Computed values

MnP-type NiSi (Pnma), ε = -3% along [001], all other strain components zero / r2SCAN+rVV10 / DOS near EF (about ±0.2 eV) 0.227 states/eV per atom / strain energy Es 8.830 meV atom⁻¹ / σ (uniaxial, tension positive) -8.325 GPa
SrZn2GaSi (I4mm) / HSE12s / average volume per atom 20.0 Å3/atom
ScCuSi (P63/mmc), +1.6% equibiaxial strain in (0001) / hybrid DFT (HSE06) / frequency of the lowest Γ-point optical mode (negative values denote imaginary frequencies) -167.3 cm-1
MnPb2 (I4/mcm), [110], [001] shear strain component = +4.5% / hybrid DFT (HSE06) / frequency of the lowest Γ-point optical mode (negative values denote imaginary frequencies) 31.69 cm-1
Ca2YCu3 (P4/mmm) / DFT (r2SCAN) / DOS near EF (about ±0.2 eV) 0.665 states/eV per atom / isotropically averaged Drude plasma energy 4.822 eV / unscreened plasma energy in the basal plane 5.318 eV / Drude ħω_p (c-axis component) 3.630 eV / direction-averaged ρλ 12.15 10⁻¹⁶ Ω m² / (ρλ)_ab 10.51 10⁻¹⁶ Ω m²
ZrCoZn (Imma) / DFT-PBEsol / DOS near EF (about ±0.2 eV) 1.097 states/eV per atom / Voigt–Reuss–Hill shear modulus 69.33 GPa / Young's modulus (Voigt–Reuss–Hill average) 181.3 GPa / ν (Hill average) 0.307 / speed of sound (longitudinal, polycrystalline) 5.499 km/s / shear sound speed (polycrystalline) 2.899 km/s
In2BiSbS2 (Cm), -1% uniaxial strain along [010] / rVV10 / average volume per atom 30.4 Å3/atom
K3NaCu2As2 (Pm) / DFT-PBEsol (remark: doubtful) / ε(0) 13.4
rhombohedral As2Te3, under uniaxial strain of -3% in the [0001] direction / r2SCAN+D3(BJ) / frequency of the lowest Γ-point optical mode (negative values denote imaginary frequencies) -38.72 cm-1
Hf3TiCN3 (Pmmm) / DFT-PBEsol (remark: without LO-TO splitting) / highest-frequency Γ mode without LO–TO splitting 655 cm-1
PbCd2ZnSe4 (Pm), +2.4% equibiaxial strain in (001) / SevenNet-0 (machine-learned potential) (remark: without LO-TO splitting) / highest-frequency Γ mode without LO–TO splitting 178 cm-1
Ti2Se3 (R-3c), -0.5% equibiaxial strain in (0001) / hybrid DFT (HSE06) / strain energy Es 0.409 meV atom⁻¹ / mean in-plane normal stress in the tension-positive convention -0.622 GPa
ZrTiSi2O8 (Immm) / hybrid DFT (HSE06) / calculated electronic band gap 2.89 eV
GaAl2P3 (I-4m2) / PET-OMat-S (machine-learned potential) / average volume per atom 20.9 Å3/atom
AlAsO4 (P2/c) / vdW-DF3-opt2 / calculated minimum vertical band gap 2.014 eV
NbW2C2N (Amm2) / HISS / average volume per atom 10.3 Å3/atom